Computed values

Formula & Space group & Method & Electron band mass [m_e] \\
\hline
ThUO$_4$ & R$\bar{3}$m & r²SCAN+U & 5.00 \\
C$_4$H$_5$BrN$_2$S & Pca2$_1$ & r²SCAN+rVV10 & 24.00 \\
CdReO4Br & C2/m & r²SCAN & 4.70 \\
NiMn$_2$SnO$_6$ & P1 & r²SCAN+U & 1.30 \\